At the r²SCAN level, the neutral point defect V_Mg in MgAu3Cu in C2/c (30-atom cell, from the pure elements) shows a ΔE_f of 1.83 eV.

At the WC level, the neutral point defect Ag_Mg in KMgAgSe2 in Cmme (30-atom cell, from the pure elements) (remark: doubtful: it includes the strain energy of another functional's geometry) shows a ΔE_f of 2.94 eV.

According to HSE, the neutral point defect V_Pd (next to 8 Au, 2 Mg and 2 Pd) in Mg2Pd5Au5 in C2/m (36-atom cell, from the pure elements) (remark: doubtful: it includes the strain energy of another functional's geometry) has a ΔE_f of 1.36 eV.

According to r2SCAN+SOC, the neutral point defect Zn_i in BaSrZn2SiSn in P3m1 (24-atom cell, from the pure elements) (remark: doubtful: it includes the strain energy of another functional's geometry) has a ΔE_f of 0.92 eV.

According to r2SCAN+D3(BJ), a neutral Sn-on-Se antisite (site 2 of 3) in Hf3SnSe8 in P2/m (24-atom cell, from the pure elements) has a ΔE_f of 2.03 eV.

According to r2SCAN+D3(BJ), a neutral K vacancy in K2RuO2F4 in C2/m (36-atom cell, from the pure elements) has a ΔE_f of 5.66 eV.

At the PET-MAD-S 1.6 (machine-learned potential) level, the neutral point defect Si_i in Sn3Ge3Si in Imm2 (28-atom cell, from the pure elements) shows a ΔE_f of 2.58 eV.

According to MACE-MPA-0 (machine-learned potential), a neutral Au-on-Sb antisite in Ti4AuC2Sb in P-6m2 (32-atom cell, from the pure elements) has a ΔE_f of -0.32 eV.

According to rev-vdW-DF2, the neutral point defect Vac_C (next to 2 Nb, 3 Ta and 1 V) in Ta3NbV2C3 in Cm (27-atom cell, from the pure elements) (remark: doubtful: it includes the strain energy of another functional's geometry) has a ΔE_f of 2.83 eV.

According to DFT-LDA, the neutral point defect Hg_Se (next to 4 Hg) in CdHg5Se2Te4 in Cm (36-atom cell, from the pure elements) (remark: doubtful: it includes the strain energy of another functional's geometry) has a ΔE_f of 1.66 eV.

At the OFR2 level, the neutral point defect Ru_i in RuNiAl12 in Amm2 (28-atom cell, from the pure elements) (remark: doubtful: it includes the strain energy of another functional's geometry) shows a ΔE_f of -0.43 eV.

At the HSE level, the neutral point defect V_Sc (next to 3 P and 3 S) in Sc8P3S4 in C2/m (30-atom cell, from the pure elements) (remark: doubtful: it includes the strain energy of another functional's geometry) shows a ΔE_f of 3.00 eV.

At the HSE level, the neutral point defect N_i in TaPt4 in C2/m (30-atom cell, Pt-rich) (remark: doubtful: it includes the strain energy of another functional's geometry) shows a ΔE_f of 0.92 eV.

According to r2SCAN+rVV10, a neutral Si vacancy (site 2 of 4) in Co3Ni3Si4 in Pmm2 (30-atom cell, from the pure elements) (remark: doubtful: it includes the strain energy of another functional's geometry) has a ΔE_f of 2.64 eV.

At the PET-OMat-S (machine-learned potential) level, a neutral In interstitial in InGa3As4 in Pm (32-atom cell, from the pure elements) (remark: doubtful: a label or description may not fit the structure that was computed) shows a ΔE_f of 1.83 eV.

At the MACE-MPA-0 (machine-learned potential) level, the neutral point defect V_Ta in NaBaTa2O6 in Cmmm (30-atom cell, from the pure elements) shows a ΔE_f of 7.27 eV.